1. Pt$_3$Se$_4$S$_2$, 2D sheet: DFT (PBE) ionisation energy 5.90 eV
2. Sc$_2$AlN$_3$ (space group No. 15), (0 1 0) surface plane, 9.3 Å slab: RPBE E$_{vac}$ − E$_{CBM}$ 2.86 eV
3. In$_2$NAs (space group No. 160), (11$\bar{2}$0) surface plane, 7.7 Å slab: r2SCAN meta-GGA E$_{vac}$ − E$_{CBM}$ 4.53 eV
4. chromium thiobromide (CrSBr) (space group No. 59), 2D sheet, 2L: DFT-LDA highest spin magnetic moment among all atomic sites 3.137 μ_B
5. Al$_6$P$_5$As (space group No. 156), neutral vacant aluminum site (site 1 of 6), 48-atom supercell: vdW-DF-C09 (remark: doubtful: the moment doesn't fit the electron count, so bands are partly filled on this k-mesh) net magnetic moment of the simulation cell (spin only) 1.203 μ_B, highest spin magnetic moment among all atomic sites 0.410 μ_B
6. germanium (Ge) (space group No. 194): SCAN calculated energy band gap 0.00 eV
7. Sr$_3$GaP$_3$ (space group No. 64), neutral vacant strontium site (7-fold site), 28-atom supercell: DFT (PBEsol) calculated widest DOS gap near the Fermi level E$_F$ 0.880 eV, calculated E$_{LUMO}$ − E$_{HOMO}$ 0.000 eV
8. TaWSe$_4$ (space group No. 187), neutral vacant tungsten site, 24-atom supercell: optB88-vdW mean density of states in a window of roughly ±0.4 eV centred on E$_F$ 0.668 states/eV per atom